First-principles data

According to LDA, a Bi atom occupying a Sb lattice site in Sc2SbSe (P-6m2) (substituted fraction x = 1/12) (remark: doubtful: it includes the strain energy of another functional's geometry) has a ΔE_sub of 0.64 eV.
At the MS-PBEl level, a Ge atom occupying an As lattice site (site 1 of 4) in ordered GaAs0.625Sb0.375 (Pmm2) (substituted fraction x = 1/10) (remark: doubtful: it includes the strain energy of another functional's geometry) shows a ΔE_sub of 0.93 eV.
At the PET-OMat-S+D3(BJ) (machine-learned potential) level, Ge substituting for In in wolframite InTaO4 (P2/c) (1 in 4) shows a ΔE_sub of 1.66 eV.
At the HSE06 level, Sn substituting for Ge in Be2Ge2PAs3 (C2) (1 in 8) (remark: doubtful: it includes the strain energy of another functional's geometry) shows a ΔE_sub of 0.22 eV.
According to PET-OMAD-S (machine-learned potential), Li substituting for Mg (next to 2 Ca and 10 Mg) in CaMg14Hf (P-6m2) (1 in 28) has a ΔE_sub of 0.00 eV.
According to PET-OMat-S (machine-learned potential), Sn substituting for Al in LaAg6Al2 (P4/mmm) (1 in 8) has a ΔE_sub of -0.16 eV.
According to SOGGA, an Ag atom occupying a Si lattice site in pyrite-type SiN2 (substituted fraction x = 1/16) has a ΔE_sub of 8.00 eV.
According to r²SCAN, a N atom occupying a S lattice site (8-fold site) in HgRb6S4 (P63mc) (substituted fraction x = 1/16) (remark: doubtful) has a ΔE_sub of 4.92 eV.
According to r2SCAN+rVV10, As substituting for O (2-fold site) in wolframite-type InVO4 (P2/c) (1 in 16) (remark: doubtful: it includes the strain energy of another functional's geometry) has a ΔE_sub of 4.76 eV.
At the PBEsol level, an Ag atom occupying a Cu lattice site (site 3 of 4) in ordered Mg0.75Zn0.25Cu2 (Cm) (substituted fraction x = 1/24) shows a ΔE_sub of 0.29 eV.
At the PBEsol level, a Br atom occupying a S lattice site (3-fold site) in Cr2Ag2SiS6 (C2/m) (substituted fraction x = 1/18) (remark: not the ground state) shows a ΔE_sub of -0.04 eV.
According to HSE06, a Sn atom occupying a Ge lattice site (8-fold site) in Pd25Ge9 (P-3) (substituted fraction x = 1/9) has a ΔE_sub of 0.11 eV.